DFT results

c-indium oxide, substitutional Ga on the In site adjacent to substitutional Ga on the In site, charge +1, spin 1/2, on the In site with 6 O at a mean 2.18 Å and the In site with 6 O at a mean 2.19 Å, about C1 symmetry, nucleus: In with 6 O at 2.09 to 2.32 Å, 4.85 Å from the atom with the most spin by HSE06 (remark: the isotropic part lacks core polarization) → principal ¹¹⁵In hyperfine value (smallest in size) -25.6 MHz, principal ¹¹⁵In hyperfine value (middle in size) -29.0 MHz, principal ¹¹⁵In hyperfine value (largest in size) -29.5 MHz
zinc-blende InP (space group F-43m), P on In's site next to P on In's site, charge +1, spin 1/2, about C1 symmetry, nucleus: In with 4 P at 2.54 to 2.59 Å, 6.42 Å from the atom with the most spin by HSE06 (remark: this charge is never the stable one; the isotropic part lacks core polarization) → principal ¹¹⁵In hyperfine value (smallest in size) 169 MHz, principal ¹¹⁵In hyperfine value (middle in size) 172 MHz, principal ¹¹⁵In hyperfine value (largest in size) 197 MHz